Computed values

MVS run on AgCuPd2Ni2 (P-1) finished: DOS within ~0.4 eV of EF = 1.121 states/eV per atom, degree of spin polarisation around EF = -73.29 %, maximum spin magnetic moment on a single atom = 0.764 μB